First-principles data

[optB88-vdW//r²SCAN+rVV10] clean TiN(100) surface, reaction RuCp2 → Ru(C5H5)* + C5H5* (RuCp2 = bis(cyclopentadienyl)ruthenium), A = 1.16 nm² per cell (remark: not checked against measurements): reaction energy (from the separated reactants to the adsorbed products) = -1.66 eV
[r²SCAN+rVV10] amorphous Si3N4 surface with 4.3 NH2 nm⁻² and 4.3 NH nm⁻², reaction [C2H3O2]* + Hf(OiPr)4 → OiPr* + [C2H3O2]Hf(OiPr)3 (Hf(OiPr)4 = tetraisopropoxohafnium) at a full inhibitor layer of acetic acid (bound by AcOH + NH2* → C2H3O2* + NH3; 4.3 per nm²), less one molecule per cell,, A = 1.16 nm² per cell (remark: not checked against measurements; its edge-sharing tetrahedra may be unusually reactive; one patch of a glass that a learned potential made; the slab has a lower form): reaction energy (from the separated reactants to the adsorbed products) = -1.32 eV, reaction energy (from the separated reactants to the separated products) = -0.50 eV
[HSE06-D3(BJ)//r²SCAN+rVV10] clean Ge(001)-(2×1) apart from the reaction site, reaction SiH2Cl* → SiH2* + Cl* (decomposition of an adsorbed fragment; the group's Cl moves to a surface Ge atom that is three or more bonds from its site, and its Si atom bonds to a surface Ge atom that is two bonds from its site) at the two atoms of one dimer (Ge-SiH2Cl and Sn-Cl), A = 2.56 nm² per surface cell (remark: not checked against measurements; a state with two lone dangling bonds may have a lower, spin-polarized form; other bonds change too): reaction energy = 0.63 eV
[optB88-vdW//r²SCAN+rVV10] OH-terminated amorphous TiO2 (4.1 OH nm⁻²), reaction O-H* + Ru(PhEt)(Et-chd) → O-Ru(Et-chd)(PhEt·H)* (Ru(PhEt)(Et-chd) = (1-ethyl-1,4-cyclohexadiene)(ethylbenzene)ruthenium), A = 1.46 nm² per cell (remark: not checked against measurements; one patch of a glass that a learned potential made): reaction energy (from the separated reactants to the adsorbed products) = -1.46 eV
[r²SCAN+rVV10] clean Ru(0001) surface, reaction Ru(dmbd)(CO)3 → C9H9O3Ru* + H* (by C-H scission; Ru(dmbd)(CO)3 = tricarbonyl(2,3-dimethylbutadiene)ruthenium) at a full inhibitor layer of trimethoxy(propyl)silane (bound by Si(nPr)(OMe)3 → SiC6H15O3* + ½ H2; 1.9 per nm²), A = 1.57 nm² per cell (remark: not checked against measurements; the inhibitors move aside, over an unknown barrier): reaction energy (from the separated reactants to the adsorbed products) = 0.13 eV
[rev-vdW-DF2] the reaction CH3NH2* → CH3NH* + H* on Ni-terminated δ-Ni2Si(100) (axes b < a < c) (remark: not checked against measurements): reaction energy (each species adsorbed separately) = 0.18 eV
[r²SCAN+rVV10//rev-vdW-DF2] the reaction N(CH3)2* + HI* → HN(CH3)2* + I* on Mo(110) (remark: not checked against measurements): reaction energy (each species adsorbed separately) = -1.84 eV
[rev-vdW-DF2] H-transfer step from adsorbed CCHCHCHCHO to the Ni(111) surface, CCHCHCHCHO* → CCHCHCHCO* + H* (remark: not checked against measurements): reaction energy (each species adsorbed separately) = -0.30 eV
[RPBE//rev-vdW-DF2] surface reaction Al(CH3)2ClI* + ScI2* ⟶ Al(CH3)ClI* + Sc(CH3)I2* on the Al/Sc-terminated Al3Sc(111) slab (remark: this method puts whole depositions too far uphill): reaction energy (each species adsorbed separately) = -0.32 eV
[rev-vdW-DF2] surface reaction cyclo[CH(O)CHCH2CHCHCH](ads) → cyclo[CCH(O)CHCHCHCH2](ads) + H(ads) on Rh(211) (remark: not checked against measurements): reaction energy (each species adsorbed separately) = -0.32 eV
[r²SCAN+rVV10] clean Cu(111) surface, reaction NMe3 → C3H8N* + H* (by C-H scission; NMe3 = trimethylamine), A = 0.88 nm² per cell (remark: not checked against measurements): reaction energy (from the separated reactants to the adsorbed products, with the surface annealed) = -0.38 eV
[HSE06-D3(BJ)//r²SCAN+rVV10] amorphous SiO2 dried to 1.4 free OH per nm², with strained Si atoms exposed, reaction O-H* + Hf(NEtMe)4 → O-Hf(NEtMe)3* + HNEtMe (Hf(NEtMe)4 = tetrakis(ethylmethylamido)hafnium), A = 1.45 nm² per cell (remark: not checked against measurements; one patch of a glass that a learned potential made; the path is probably at a poor site; the slab has a lower form): reaction energy (from the separated reactants to the adsorbed products) = -2.37 eV, reaction energy (from the separated reactants to the separated products) = -1.89 eV, desorption energy of the gaseous product = 0.48 eV
[optB88-vdW//rev-vdW-DF2] the reaction MoH2(Cp)* → MoH(Cp)* + H* on Si-terminated Mo3Si(110) (remark: this method puts whole depositions too far uphill): reaction energy (each species adsorbed separately) = -0.02 eV
[r²SCAN+rVV10] Si(100)-(2×1), with one H on each dimer atom, reaction Si-H* + Hf(MeCp)2Me(OMe) → Si-Hf(MeCp)2(OMe)* + CH4 (Hf(MeCp)2Me(OMe) = methoxo(methyl)bis(methylcyclopentadienyl)hafnium), 1.18 nm² cell (remark: not checked against measurements): reaction energy (from the separated reactants to the separated products) = -1.05 eV
[HSE06-D3(BJ)//r²SCAN+rVV10] a-WO3 with 4.1 OH/nm² (W native oxide model), reaction MoCl5 → MoCl4* + Cl* at a full inhibitor layer of butanethiol (bound by BuSH + OH* → C4H9S* + H2O; 4.1 per nm²), less one molecule per cell,, A = 1.46 nm² per cell (remark: not checked against measurements; a product has no bond to the surface, and might desorb; one patch of a glass that a learned potential made): reaction energy (from the separated reactants to the adsorbed products) = -1.74 eV
[r²SCAN+rVV10//rev-vdW-DF2] Mo(NH2)F3* → Mo(NH2)F2* + F* on the Mo/N-terminated β-Mo2N(001) surface (remark: this method puts whole depositions too far uphill; may include the slab's own magnetism): reaction energy (each species adsorbed separately) = 0.65 eV